Simulation summary

Formula  Space group  Functional  Remark  Result
InGa2Al3As4BiSb  Cm  SOGGA  -  atomic volume 26 Å³/atom
ordered Ba0.5Sr1.5ZnAsSb  Pm  HSE06  -  atomic volume 32 Å³/atom
AgCu2I4  P-42m  optPBE-vdW  -  electronic DOS in a window of about ±0.2 eV centered on the Fermi energy 0.782 states/eV per atom
V3IrGeSi3  R3  r2SCAN  -  formation enthalpy -0.4 eV/atom
SbN2SeS  C2/m  SCAN+rVV10  -  formation enthalpy -0.1 eV/atom
Fe2Ga2Ge  P-3m1  HSE06  not the ground state  wavenumber of the lowest-lying optical phonon at the Brillouin zone centre (negative if imaginary) 60.65 cm^-1
TiVS2Se2  P-3m1  r2SCAN+D3(BJ)  -  formation enthalpy -1.2 eV/atom
BaMgPt2Si  I-4m2  r2SCAN  -  electronic DOS in a window of about ±0.2 eV centered on the Fermi energy 0.530 states/eV per atom; Drude ħω_p (rms average over x, y and z) 4.675 eV; unscreened plasma energy in the basal plane 5.211 eV; unscreened plasma frequency along c 3.357 eV; direction-averaged resistivity scaling figure of merit (ρ0λ) 13.36 10⁻¹⁶ Ω m²; resistivity–mean free path product in the basal plane 10.71 10⁻¹⁶ Ω m²